First-principles data

formula  space group  case  method  remark  result
single Ni atom adsorbed on the Au(111) surface at a biaxial tensile strain of 1.5%  -  -  transition-state theory on PBEsol with r2SCAN+rVV10's prefactor  not checked against measurements  adatom hop rate per path along the easy diffusion direction at 25 °C 7.3e+09 s⁻¹; adatom hop rate per path along the easy diffusion direction at 100 °C 2.6e+10 s⁻¹; adatom hop rate per path along the easy diffusion direction at 250 °C 1.1e+11 s⁻¹
α-aluminum(III) oxide  R3̄c  As_Al, spin state with total moment 0 μB for defect charge -2 and 1 μB for defect charge -3  r2SCAN  one charge is never the lowest (negative U); such values missed their lab check  Franck–Condon energy E_FC in final charge state -2, from the ground-state geometry of initial charge state -3 2.02 eV; Huang–Rhys factor S for relaxation in charge state -2 from the geometry of charge state -3 44; effective vibrational quantum ħΩ at charge -2 along the generalized coordinate Q between charge states -2 and -3 40 meV; effective vibrational quantum ħΩ at charge -3 along the generalized coordinate Q between charge states -2 and -3 38 meV; emission FWHM at 0 K for hole capture in charge state -3 0.73 eV
diamond(100)-(2×1), with one H on each dimer atom  -  etch step F2(g) → 2 F (near the surface, with no covalent bond to it), with none of the surface's bonds parted, where those two aren't free atoms, but lie 2.0 Å apart as the molecule's anion (the first reaction of F2 near the C-C back bond of (*C)2(*CH)CH), 1.01 nm² cell  r2SCAN+rVV10  the gas has taken charge in one state, which semilocal DFT tends to put too low  change in zero-point energy from the separated reactants to the product -0.02 eV
clean Ir(111)  -  N atom (bonded to 2 C and Ta; N-C 1.45 Å, N-Ta 2.08 Å) of intact adsorbed Ta(NMe2)5, adsorbate coverage of 0.98 per nm²  r2SCAN ΔSCF on r2SCAN+rVV10 geometries  not checked against measurements; partly dissociated, with a bond stretched by over 18%  initial-state part of the N 1s shift (relative to N bonded to 2 C and Ta in gaseous Ta(NMe2)5, a mean over 5 such atoms, after adding the adsorbate-free surface's work function) 2.01 eV
In-Ga-Zn oxide (amorphous, 2:3:1 metal atomic ratio)  -  O atom (neighbours Ga at 1.85 Å (which has 4 O), Ga at 1.88 Å (5 O), In at 2.14 Å (5 O)), defect-free cell from quench 2, reconstructed into a lower-energy geometry, 1 eV spectral smearing, energy scale anchored to the experimental peak of ZnO  r2SCAN with half a core hole  such values missed their lab check; a learned potential made the glass  E_onset (O K-edge, σ = 0.25 Mb) 531.97 eV; centre of gravity of the oxygen K-edge X-ray absorption spectrum over 528–548 eV 539.30 eV; 1st peak energy in O K-XANES (of 3 peaks) 534.0 eV; O K-edge NEXAFS peak energy (2nd peak out of 3) 539.6 eV; E_peak (O K-edge absorption, peak 3 of 3) 546.5 eV
otherwise H-saturated 4H-SiC(0001)  -  reaction SiF4(g) → SiF3* + F* (dissociative adsorption) at two neighbouring top atoms (bare Si and bare Si), 0.98 nm² slab cell  RPBE//r2SCAN+rVV10  not checked against measurements; its electronic state is in doubt  energy of the product relative to the separated reactants -2.11 eV
zircon-type hafnium(IV) silicate  -  (P_Si–Si_Hf) defect complex, charge -1, atom: P with 4 O at 1.50 to 1.56 Å, part of the defect  PBEsol ΔSCF on r2SCAN geometries  such values missed their lab check, which had only other elements  P 2p XPS chemical shift vs. P on the Si site (q = +1) -1.06 eV
tetragonal rutile tin(IV) oxide  -  Pd_Sn, charge -1, spin 1/2, about C2h symmetry, nucleus: O with 2 Sn at 1.99 to 2.00 Å and 1 Pd at 2.19 Å, 2.19 Å from the atom with the most spin, mean of 2 alike  HSE06  -  ¹⁷O A_iso -95.8 MHz; A_dip(¹⁷O) (A∥ = A_iso + 2A_dip) -19.9 MHz; ¹⁷O quadrupole coupling constant 6.67 MHz; η 0.53; integrated spin magnetization in the atom's Voronoi volume 0.124 electrons; integrated s spin density inside the atomic PAW sphere 0.012 electrons